Relaxed structures from a DFT study of the etch step (*Si)SiI3 + HI(g) → *SiH + SiI4(g) (HI breaking the last Si-Si back bond; once the site has reacted with 2 HI) on Si(111), with one H on each top Si atom

They can include metastable forms, forms that only their symmetry keeps from distorting, and reference structures, such as a clean host or a free molecule. Many lattices were held, and may come from another functional. Learned potentials proposed many of the starting structures, and made any amorphous part.

A slab (19 H, 3 I and 54 Si atoms), relaxed in r2SCAN+rVV10 with the first 27 atoms held:
76
Lattice="11.531 0 0 -5.7655 9.9861 0 0 0 25" pbc="T T F"
H 1.922 1.11 6
H 5.765 1.11 6
H 9.609 1.11 6
H 0 4.438 6
H 3.844 4.438 6
H 7.687 4.438 6
H -1.922 7.767 6
H 1.922 7.767 6
H 5.766 7.767 6
Si 1.922 1.11 7.496
Si 5.765 1.11 7.496
Si 9.609 1.11 7.496
Si 0 4.438 7.496
Si 3.844 4.438 7.496
Si 7.687 4.438 7.496
Si -1.922 7.767 7.496
Si 1.922 7.767 7.496
Si 5.766 7.767 7.496
Si 0 0 8.28
Si 3.844 0 8.28
Si 7.687 0 8.28
Si -1.922 3.329 8.28
Si 1.922 3.329 8.28
Si 5.766 3.329 8.28
Si -3.844 6.657 8.28
Si 0 6.657 8.28
Si 3.844 6.657 8.28
Si 9.609 3.323 10.598
Si 3.843 6.637 10.638
Si 0.013 6.674 10.596
Si 7.676 6.674 10.594
Si 1.928 9.974 10.624
Si 5.76 9.976 10.623
Si 3.844 0.061 10.687
Si 1.935 3.325 10.657
Si 5.753 3.326 10.657
Si -1.922 5.564 11.271
Si -0.006 2.213 11.38
Si 7.695 2.212 11.379
Si 1.902 5.545 11.424
Si 5.787 5.547 11.421
Si -3.839 8.878 11.398
Si -0.003 8.879 11.402
Si 3.845 8.853 11.417
Si 3.844 2.289 11.637
Si -1.923 5.559 13.557
Si -0.031 2.188 13.71
Si 7.72 2.188 13.708
Si -3.873 8.782 13.735
Si 0.029 8.786 13.739
Si 1.807 5.499 13.777
Si 5.878 5.495 13.772
Si 3.843 8.81 13.769
Si 3.844 2.029 14.165
H 2.942 4.668 14.249
H 4.743 4.657 14.232
Si -0.136 4.412 14.436
Si 7.821 4.41 14.437
Si 9.609 1.053 14.499
Si -1.921 7.709 14.475
Si 1.932 7.694 14.55
Si 5.753 7.691 14.548
Si 1.782 0.97 14.551
Si 5.907 0.974 14.552
H -0.43 4.483 15.889
H 8.112 4.477 15.89
H 1.49 0.884 16.007
H 6.204 0.893 16.007
H 9.609 1.102 15.992
H -1.924 7.59 15.963
H 1.902 7.746 16.042
H 5.787 7.743 16.04
Si 3.837 2.863 16.503
I 1.92 4.065 17.472
I 5.736 4.104 17.457
I 3.853 0.704 17.768

A slab (20 H, 4 I and 54 Si atoms), relaxed in r2SCAN+rVV10 with the first 27 atoms held:
78
Lattice="11.531 0 0 -5.7655 9.9861 0 0 0 27.5" pbc="T T F"
H 1.922 1.11 6
H 5.765 1.11 6
H 9.609 1.11 6
H 0 4.438 6
H 3.844 4.438 6
H 7.687 4.438 6
H -1.922 7.767 6
H 1.922 7.767 6
H 5.766 7.767 6
Si 1.922 1.11 7.496
Si 5.765 1.11 7.496
Si 9.609 1.11 7.496
Si 0 4.438 7.496
Si 3.844 4.438 7.496
Si 7.687 4.438 7.496
Si -1.922 7.767 7.496
Si 1.922 7.767 7.496
Si 5.766 7.767 7.496
Si 0 0 8.28
Si 3.844 0 8.28
Si 7.687 0 8.28
Si -1.922 3.329 8.28
Si 1.922 3.329 8.28
Si 5.766 3.329 8.28
Si -3.844 6.657 8.28
Si 0 6.657 8.28
Si 3.844 6.657 8.28
Si 9.608 3.322 10.598
Si 3.845 6.638 10.638
Si -3.854 6.674 10.594
Si 0.013 6.674 10.594
Si 1.93 9.974 10.624
Si 5.759 9.974 10.623
Si 3.843 0.061 10.686
Si 1.935 3.326 10.656
Si 5.754 3.326 10.657
Si -1.92 5.564 11.271
Si -0.006 2.211 11.376
Si 7.694 2.211 11.381
Si 1.903 5.546 11.421
Si 5.788 5.546 11.421
Si -3.84 8.879 11.399
Si -0.003 8.88 11.397
Si 3.845 8.853 11.423
Si 3.844 2.29 11.635
Si -1.919 5.56 13.558
Si -0.031 2.187 13.704
Si 7.721 2.188 13.711
Si -3.872 8.784 13.735
Si 0.028 8.791 13.733
Si 1.808 5.503 13.772
Si 5.883 5.497 13.772
Si 3.845 8.808 13.777
Si 3.843 2.035 14.164
H 2.949 4.679 14.241
H 4.749 4.66 14.237
Si -0.131 4.409 14.432
Si 7.826 4.411 14.435
Si 9.612 1.053 14.502
Si -1.918 7.711 14.474
Si 1.927 7.698 14.548
Si 1.782 0.973 14.551
Si 5.904 0.976 14.556
Si 5.758 7.69 14.552
H -0.42 4.468 15.887
H 8.122 4.48 15.888
H 1.491 0.894 16.008
H 6.188 0.887 16.014
H 9.615 1.106 15.995
H -1.917 7.599 15.963
H 1.882 7.742 16.04
H 5.801 7.736 16.043
Si 3.853 2.891 16.498
I 5.76 4.12 17.454
I 1.958 4.16 17.465
I 3.826 0.761 17.803
H 3.399 6.592 18.26
I 3.818 8.046 18.845

A slab (20 H, 4 I and 54 Si atoms), relaxed in r2SCAN+rVV10 with the first 27 atoms held:
78
Lattice="11.531 0 0 -5.7655 9.9861 0 0 0 27.5" pbc="T T F"
H 1.922 1.11 6
H 5.765 1.11 6
H 9.609 1.11 6
H 0 4.438 6
H 3.844 4.438 6
H 7.687 4.438 6
H -1.922 7.767 6
H 1.922 7.767 6
H 5.766 7.767 6
Si 1.922 1.11 7.496
Si 5.765 1.11 7.496
Si 9.609 1.11 7.496
Si 0 4.438 7.496
Si 3.844 4.438 7.496
Si 7.687 4.438 7.496
Si -1.922 7.767 7.496
Si 1.922 7.767 7.496
Si 5.766 7.767 7.496
Si 0 0 8.28
Si 3.844 0 8.28
Si 7.687 0 8.28
Si -1.922 3.329 8.28
Si 1.922 3.329 8.28
Si 5.766 3.329 8.28
Si -3.844 6.657 8.28
Si 0 6.657 8.28
Si 3.844 6.657 8.28
Si 9.609 3.322 10.598
Si 3.844 6.638 10.638
Si -3.854 6.675 10.594
Si 0.012 6.675 10.594
Si 1.929 9.974 10.624
Si 5.758 9.974 10.622
Si 3.844 0.062 10.686
Si 1.935 3.325 10.657
Si 5.754 3.327 10.656
Si -1.921 5.564 11.272
Si -0.006 2.212 11.377
Si 7.694 2.211 11.38
Si 1.903 5.547 11.422
Si 5.788 5.547 11.42
Si -3.839 8.88 11.398
Si -0.003 8.88 11.398
Si 3.845 8.854 11.42
Si 3.845 2.291 11.636
Si -1.919 5.559 13.558
Si -0.03 2.188 13.707
Si 7.72 2.186 13.709
Si -3.871 8.784 13.734
Si 0.029 8.789 13.735
Si 1.809 5.503 13.773
Si 5.884 5.496 13.771
Si 3.845 8.808 13.773
Si 3.844 2.033 14.164
H 2.949 4.676 14.241
H 4.748 4.66 14.236
Si -0.13 4.411 14.435
Si 7.826 4.409 14.434
Si 9.612 1.052 14.501
Si -1.919 7.711 14.475
Si 5.759 7.691 14.549
Si 1.784 0.973 14.552
Si 5.905 0.975 14.556
Si 1.931 7.697 14.55
H -0.42 4.472 15.889
H 8.121 4.476 15.886
H 1.493 0.89 16.009
H 6.19 0.889 16.014
H 9.612 1.104 15.994
H -1.919 7.598 15.963
H 1.893 7.743 16.042
H 5.799 7.739 16.04
Si 3.848 2.889 16.498
I 5.764 4.112 17.46
I 1.966 4.164 17.461
I 3.829 0.762 17.807
H 3.877 6.513 18.325
I 3.967 8.025 18.899

A slab (20 H and 53 Si atoms), relaxed in r2SCAN+rVV10 with the first 27 atoms held:
73
Lattice="11.531 0 0 -5.7655 9.9861 0 0 0 27.5" pbc="T T F"
H 1.922 1.11 6
H 5.766 1.11 6
H 9.609 1.11 6
H 0 4.438 6
H 3.844 4.438 6
H 7.687 4.438 6
H -1.922 7.767 6
H 1.922 7.767 6
H 5.766 7.767 6
Si 1.922 1.11 7.496
Si 5.766 1.11 7.496
Si 9.609 1.11 7.496
Si 0 4.438 7.496
Si 3.844 4.438 7.496
Si 7.687 4.438 7.496
Si -1.922 7.767 7.496
Si 1.922 7.767 7.496
Si 5.766 7.767 7.496
Si 0 0 8.28
Si 3.844 0 8.28
Si 7.687 0 8.28
Si -1.922 3.329 8.28
Si 1.922 3.329 8.28
Si 5.766 3.329 8.28
Si -3.844 6.658 8.28
Si 0 6.658 8.28
Si 3.844 6.658 8.28
Si 0.001 0 10.626
Si 3.845 0.011 10.627
Si 7.688 -0.001 10.628
Si -1.921 3.325 10.628
Si 1.922 3.33 10.633
Si 5.768 3.332 10.633
Si -3.839 6.66 10.621
Si -0.002 6.659 10.621
Si 3.845 6.657 10.632
Si 0.003 2.217 11.415
Si 3.846 2.229 11.431
Si 7.688 2.218 11.416
Si -1.921 5.545 11.408
Si 1.917 5.551 11.411
Si 5.774 5.553 11.412
Si -3.84 8.878 11.405
Si -0.002 8.877 11.404
Si 3.846 8.876 11.412
Si 0.005 8.862 13.749
Si 3.847 2.079 13.781
Si 0.004 2.213 13.765
Si 7.686 2.213 13.765
Si -1.921 5.54 13.757
Si 1.81 5.605 13.754
Si 5.881 5.608 13.753
Si -3.842 8.865 13.751
Si 3.846 8.872 13.761
H 2.978 4.916 14.325
H 4.709 4.924 14.32
H 3.847 3.401 14.429
Si 1.901 1.063 14.535
Si 5.792 1.06 14.534
Si 9.611 1.105 14.52
Si -0.033 4.429 14.533
Si 7.723 4.429 14.534
Si -1.918 7.759 14.519
Si 1.912 7.79 14.528
Si 5.782 7.793 14.53
H 1.896 1.048 16.03
H 5.799 1.043 16.029
H 9.612 1.108 16.015
H -0.03 4.441 16.028
H 7.72 4.44 16.029
H -1.918 7.763 16.014
H 1.9 7.797 16.023
H 5.792 7.799 16.025

A slab (20 H, 4 I and 54 Si atoms), relaxed in r2SCAN+rVV10 with the first 27 atoms held:
78
Lattice="11.531 0 0 -5.7655 9.9861 0 0 0 27.5" pbc="T T F"
H 1.922 1.11 6
H 5.765 1.11 6
H 9.609 1.11 6
H 0 4.438 6
H 3.844 4.438 6
H 7.687 4.438 6
H -1.922 7.767 6
H 1.922 7.767 6
H 5.766 7.767 6
Si 1.922 1.11 7.496
Si 5.765 1.11 7.496
Si 9.609 1.11 7.496
Si 0 4.438 7.496
Si 3.844 4.438 7.496
Si 7.687 4.438 7.496
Si -1.922 7.767 7.496
Si 1.922 7.767 7.496
Si 5.766 7.767 7.496
Si 0 0 8.28
Si 3.844 0 8.28
Si 7.687 0 8.28
Si -1.922 3.329 8.28
Si 1.922 3.329 8.28
Si 5.766 3.329 8.28
Si -3.844 6.657 8.28
Si 0 6.657 8.28
Si 3.844 6.657 8.28
Si 9.61 3.307 10.626
Si -3.827 6.657 10.59
Si -0.019 6.651 10.594
Si 3.843 6.651 10.631
Si 1.928 9.982 10.621
Si 5.758 9.984 10.622
Si 3.845 0.08 10.66
Si 1.932 3.327 10.664
Si 5.756 3.33 10.662
Si -3.826 8.877 11.324
Si -0.016 8.872 11.326
Si 0.005 2.209 11.433
Si 7.685 2.21 11.424
Si -1.927 5.529 11.374
Si 1.895 5.559 11.39
Si 5.795 5.563 11.384
Si 3.844 8.865 11.419
Si 3.845 2.3 11.645
Si -3.832 8.792 13.627
Si -0.007 8.787 13.629
Si -1.938 5.504 13.706
Si 1.799 5.545 13.726
Si 5.875 5.546 13.718
Si 0 2.175 13.79
Si 7.687 2.174 13.776
Si 3.844 8.834 13.772
H 4.7 4.73 14.107
Si 3.846 2.109 14.193
H 2.955 4.719 14.151
Si -1.921 7.72 14.449
Si 1.853 0.93 14.547
Si 5.842 0.93 14.538
Si 9.607 1.063 14.54
Si -0.064 4.409 14.516
Si 7.723 4.398 14.526
Si 1.893 7.745 14.498
Si 5.799 7.75 14.49
H -1.919 7.768 15.939
H 1.676 0.606 15.985
H 6.048 0.614 15.972
H 9.604 1.068 16.035
H -0.121 4.501 16.002
H 7.753 4.466 16.016
H 1.748 7.849 15.977
H 5.956 7.867 15.967
Si 3.822 3.328 16.476
I 3.926 5.764 16.919
I 1.782 2.779 17.832
I 5.652 2.544 17.963
H 2.645 0.277 18.51
I -2.727 8.74 18.929

A slab (20 H, 4 I and 54 Si atoms), relaxed in r2SCAN+rVV10 with the first 27 atoms held:
78
Lattice="11.531 0 0 -5.7655 9.9861 0 0 0 27.5" pbc="T T F"
H 1.922 1.11 6
H 5.765 1.11 6
H 9.609 1.11 6
H 0 4.438 6
H 3.844 4.438 6
H 7.687 4.438 6
H -1.922 7.767 6
H 1.922 7.767 6
H 5.766 7.767 6
Si 1.922 1.11 7.496
Si 5.765 1.11 7.496
Si 9.609 1.11 7.496
Si 0 4.438 7.496
Si 3.844 4.438 7.496
Si 7.687 4.438 7.496
Si -1.922 7.767 7.496
Si 1.922 7.767 7.496
Si 5.766 7.767 7.496
Si 0 0 8.28
Si 3.844 0 8.28
Si 7.687 0 8.28
Si -1.922 3.329 8.28
Si 1.922 3.329 8.28
Si 5.766 3.329 8.28
Si -3.844 6.657 8.28
Si 0 6.657 8.28
Si 3.844 6.657 8.28
Si -1.905 3.318 10.588
Si 5.757 3.314 10.643
Si 3.841 6.639 10.634
Si -3.836 6.659 10.608
Si -0.017 6.687 10.599
Si 1.924 9.968 10.624
Si 5.758 9.964 10.625
Si 3.838 0.081 10.691
Si 1.948 3.338 10.657
Si 7.71 2.214 11.348
Si -1.915 5.532 11.336
Si 0.012 2.208 11.362
Si 5.785 5.53 11.401
Si 1.88 5.569 11.388
Si -3.835 8.873 11.394
Si -0.023 8.897 11.407
Si 3.841 8.851 11.428
Si 3.853 2.307 11.664
Si -1.873 5.518 13.647
Si -0.035 2.203 13.687
Si 7.761 2.184 13.663
Si 5.89 5.397 13.745
Si 1.837 5.551 13.726
Si -3.906 8.661 13.717
Si -0.029 8.856 13.744
Si 3.826 8.8 13.785
H 4.868 4.236 14.086
H 3.031 4.742 14.076
Si 4.148 2.477 14.254
Si 9.623 1.053 14.491
H 2.886 1.423 14.541
Si -0.023 4.399 14.498
Si 7.831 4.37 14.489
Si 5.695 7.588 14.546
Si -1.921 7.685 14.507
Si 1.871 7.745 14.54
Si 5.965 1.036 14.599
Si 1.464 0.751 14.678
H 6.434 0.969 16.003
H 9.606 1.137 15.982
H -0.116 4.439 15.982
H 7.869 4.39 15.978
H -1.932 7.453 15.974
H 5.882 7.741 16.012
H 1.779 7.827 16.023
H 1.028 0.685 16.089
Si 3.832 2.999 16.843
I 3.864 5.625 16.78
I 3.794 0.19 17.062
I 1.678 3.004 18.126
I 5.914 2.968 18.233

A slab (20 H, 4 I and 54 Si atoms), relaxed in r2SCAN+rVV10 with the first 27 atoms held:
78
Lattice="11.531 0 0 -5.7655 9.9861 0 0 0 27.5" pbc="T T F"
H 1.922 1.11 6
H 5.765 1.11 6
H 9.609 1.11 6
H 0 4.438 6
H 3.844 4.438 6
H 7.687 4.438 6
H -1.922 7.767 6
H 1.922 7.767 6
H 5.766 7.767 6
Si 1.922 1.11 7.496
Si 5.765 1.11 7.496
Si 9.609 1.11 7.496
Si 0 4.438 7.496
Si 3.844 4.438 7.496
Si 7.687 4.438 7.496
Si -1.922 7.767 7.496
Si 1.922 7.767 7.496
Si 5.766 7.767 7.496
Si 0 0 8.28
Si 3.844 0 8.28
Si 7.687 0 8.28
Si -1.922 3.329 8.28
Si 1.922 3.329 8.28
Si 5.766 3.329 8.28
Si -3.844 6.657 8.28
Si 0 6.657 8.28
Si 3.844 6.657 8.28
Si -1.906 3.321 10.589
Si 5.754 3.313 10.646
Si 3.843 6.639 10.634
Si -3.836 6.657 10.608
Si -0.018 6.69 10.598
Si 1.925 9.97 10.624
Si 5.759 9.964 10.625
Si 3.834 0.081 10.692
Si 1.947 3.341 10.657
Si -1.912 5.535 11.339
Si 0.012 2.208 11.358
Si 7.711 2.215 11.351
Si 5.785 5.529 11.404
Si 1.879 5.574 11.386
Si -3.837 8.869 11.396
Si -0.025 8.901 11.406
Si 3.841 8.851 11.427
Si 3.849 2.306 11.667
Si -0.021 2.209 13.681
Si 7.773 2.186 13.667
Si 5.887 5.39 13.748
Si -1.865 5.521 13.652
Si 1.841 5.56 13.722
Si -3.918 8.648 13.719
Si -0.033 8.867 13.742
Si 3.828 8.801 13.782
H 4.866 4.245 14.099
H 3.041 4.756 14.059
Si 4.129 2.463 14.262
Si 9.639 1.054 14.492
H 2.953 1.308 14.524
Si -0.012 4.402 14.5
Si 7.837 4.373 14.489
Si -1.921 7.69 14.509
Si 1.867 7.755 14.535
Si 5.972 1.045 14.601
Si 5.685 7.578 14.552
Si 1.482 0.754 14.66
H 6.438 0.97 16.005
H 9.627 1.134 15.983
H -0.095 4.43 15.985
H 7.877 4.39 15.978
H -1.932 7.462 15.976
H 5.863 7.73 16.02
H 1.775 7.844 16.017
H 1.097 0.714 16.086
I 3.784 5.615 16.782
Si 3.807 2.985 16.858
I 3.825 0.189 17.096
I 1.669 2.967 18.169
I 5.912 3.011 18.213

A slab (20 H, 4 I and 54 Si atoms), relaxed in r2SCAN+rVV10 with the first 27 atoms held:
78
Lattice="11.531 0 0 -5.7655 9.9861 0 0 0 27.5" pbc="T T F"
H 1.922 1.11 6
H 5.765 1.11 6
H 9.609 1.11 6
H 0 4.438 6
H 3.844 4.438 6
H 7.687 4.438 6
H -1.922 7.767 6
H 1.922 7.767 6
H 5.766 7.767 6
Si 1.922 1.11 7.496
Si 5.765 1.11 7.496
Si 9.609 1.11 7.496
Si 0 4.438 7.496
Si 3.844 4.438 7.496
Si 7.687 4.438 7.496
Si -1.922 7.767 7.496
Si 1.922 7.767 7.496
Si 5.766 7.767 7.496
Si 0 0 8.28
Si 3.844 0 8.28
Si 7.687 0 8.28
Si -1.922 3.329 8.28
Si 1.922 3.329 8.28
Si 5.766 3.329 8.28
Si -3.844 6.657 8.28
Si 0 6.657 8.28
Si 3.844 6.657 8.28
Si 3.846 0.032 10.619
Si -1.919 3.341 10.628
Si 1.903 3.35 10.624
Si 5.789 3.351 10.624
Si -3.837 6.691 10.631
Si -0.006 6.693 10.629
Si 3.843 6.654 10.633
Si 1.926 9.983 10.633
Si 5.765 9.983 10.633
Si -0.005 2.218 11.412
Si 7.698 2.219 11.412
Si 3.847 2.273 11.363
Si -1.92 5.567 11.403
Si 1.902 5.561 11.402
Si 5.783 5.561 11.407
Si 3.846 8.87 11.421
Si -3.84 8.905 11.455
Si 0.002 8.906 11.455
H 3.847 0.184 13.07
Si 3.846 1.594 13.605
Si 1.843 5.5 13.742
Si 5.851 5.498 13.749
Si -1.915 5.592 13.748
Si -0.039 2.228 13.761
Si 7.73 2.228 13.76
Si 3.846 8.827 13.772
Si -3.897 8.853 13.833
Si 0.062 8.857 13.833
H 4.739 4.644 14.239
H 2.965 4.652 14.21
Si 9.612 1.067 14.527
Si -0.061 4.439 14.531
Si 7.761 4.44 14.529
Si 1.805 1.092 14.612
Si 5.888 1.095 14.617
Si 1.956 7.685 14.555
Si 5.736 7.686 14.558
Si -1.916 7.795 14.561
H 9.616 1.091 16.023
H -0.061 4.448 16.027
H 7.748 4.446 16.025
H 1.793 1.165 16.099
H 5.901 1.176 16.105
H -1.915 7.705 16.055
H 1.983 7.68 16.051
H 5.712 7.686 16.054
I 3.832 3.949 17.148
I 3.79 0.215 18.558
Si 3.021 2.499 18.942
I 0.583 2.535 18.969
I 3.881 3.306 21.073

A slab (20 H, 4 I and 54 Si atoms), relaxed in r2SCAN+rVV10 with the first 27 atoms held:
78
Lattice="11.531 0 0 -5.7655 9.9861 0 0 0 27.5" pbc="T T F"
H 1.922 1.11 6
H 5.765 1.11 6
H 9.609 1.11 6
H 0 4.438 6
H 3.844 4.438 6
H 7.687 4.438 6
H -1.922 7.767 6
H 1.922 7.767 6
H 5.766 7.767 6
Si 1.922 1.11 7.496
Si 5.765 1.11 7.496
Si 9.609 1.11 7.496
Si 0 4.438 7.496
Si 3.844 4.438 7.496
Si 7.687 4.438 7.496
Si -1.922 7.767 7.496
Si 1.922 7.767 7.496
Si 5.766 7.767 7.496
Si 0 0 8.28
Si 3.844 0 8.28
Si 7.687 0 8.28
Si -1.922 3.329 8.28
Si 1.922 3.329 8.28
Si 5.766 3.329 8.28
Si -3.844 6.657 8.28
Si 0 6.657 8.28
Si 3.844 6.657 8.28
Si 9.606 3.323 10.598
Si 3.844 6.639 10.638
Si 0.012 6.675 10.593
Si 7.676 6.673 10.596
Si 1.93 9.976 10.625
Si 5.759 9.974 10.622
Si 3.844 0.06 10.687
Si 1.935 3.327 10.654
Si 5.755 3.327 10.658
Si -1.919 5.564 11.272
Si -0.006 2.213 11.368
Si 7.694 2.212 11.388
Si 1.902 5.548 11.418
Si 5.786 5.547 11.425
Si -3.84 8.878 11.401
Si -0.002 8.879 11.398
Si 3.845 8.854 11.42
Si 3.844 2.29 11.63
Si -1.914 5.558 13.559
Si -0.033 2.189 13.693
Si 7.72 2.188 13.721
Si -3.87 8.784 13.739
Si 0.033 8.783 13.734
Si 1.813 5.5 13.767
Si 5.885 5.499 13.779
Si 3.844 8.812 13.773
Si 3.843 2.029 14.153
H 2.954 4.667 14.221
H 4.755 4.663 14.256
Si -0.125 4.407 14.434
Si 7.83 4.415 14.439
Si 1.778 0.978 14.54
Si 9.616 1.056 14.501
Si -1.916 7.709 14.474
Si 5.901 0.969 14.551
Si 1.935 7.692 14.551
Si 5.754 7.695 14.553
H -0.405 4.458 15.89
H 8.132 4.498 15.89
H 1.479 0.909 15.996
H 6.168 0.878 16.011
H 9.636 1.114 15.992
H -1.914 7.594 15.963
H 1.899 7.735 16.042
H 5.785 7.745 16.045
Si 3.861 2.886 16.486
I 2.02 4.203 17.445
I 5.832 3.973 17.475
I 3.762 0.724 17.782
H 6.398 0.367 18.419
I 7.943 0.001 18.781

A slab (20 H, 4 I and 54 Si atoms), relaxed in r2SCAN+rVV10 with the first 27 atoms held:
78
Lattice="11.531 0 0 -5.7655 9.9861 0 0 0 27.5" pbc="T T F"
H 1.922 1.11 6
H 5.765 1.11 6
H 9.609 1.11 6
H 0 4.438 6
H 3.844 4.438 6
H 7.687 4.438 6
H -1.922 7.767 6
H 1.922 7.767 6
H 5.766 7.767 6
Si 1.922 1.11 7.496
Si 5.765 1.11 7.496
Si 9.609 1.11 7.496
Si 0 4.438 7.496
Si 3.844 4.438 7.496
Si 7.687 4.438 7.496
Si -1.922 7.767 7.496
Si 1.922 7.767 7.496
Si 5.766 7.767 7.496
Si 0 0 8.28
Si 3.844 0 8.28
Si 7.687 0 8.28
Si -1.922 3.329 8.28
Si 1.922 3.329 8.28
Si 5.766 3.329 8.28
Si -3.844 6.657 8.28
Si 0 6.657 8.28
Si 3.844 6.657 8.28
Si 9.606 3.323 10.598
Si 3.845 6.638 10.638
Si 0.012 6.674 10.593
Si 7.676 6.674 10.596
Si 1.929 9.976 10.624
Si 5.759 9.974 10.622
Si 3.843 0.06 10.687
Si 1.935 3.327 10.655
Si 5.755 3.327 10.657
Si -1.92 5.564 11.272
Si -0.006 2.214 11.369
Si 7.693 2.212 11.385
Si 1.902 5.548 11.42
Si 5.786 5.546 11.426
Si -3.841 8.878 11.402
Si -0.002 8.878 11.397
Si 3.845 8.854 11.417
Si 3.844 2.29 11.631
Si -1.915 5.558 13.558
Si -0.03 2.191 13.695
Si 7.721 2.189 13.717
Si -3.871 8.783 13.74
Si 0.033 8.783 13.733
Si 1.813 5.503 13.771
Si 5.884 5.499 13.78
Si 3.844 8.813 13.769
Si 3.845 2.028 14.155
H 2.953 4.669 14.227
H 4.753 4.664 14.256
Si -0.125 4.409 14.435
Si 7.829 4.414 14.439
Si 1.779 0.977 14.543
Si 9.617 1.057 14.497
Si -1.916 7.709 14.474
Si 5.904 0.969 14.551
Si 1.936 7.696 14.552
Si 5.753 7.696 14.553
H -0.408 4.463 15.891
H 8.131 4.496 15.889
H 1.482 0.907 15.999
H 6.18 0.876 16.009
H 9.629 1.108 15.988
H -1.914 7.595 15.963
H 1.903 7.748 16.044
H 5.776 7.748 16.046
Si 3.861 2.884 16.486
I 2.012 4.189 17.446
I 5.826 3.989 17.468
I 3.772 0.72 17.776
H 6.438 0.489 18.429
I 7.983 0.151 18.808
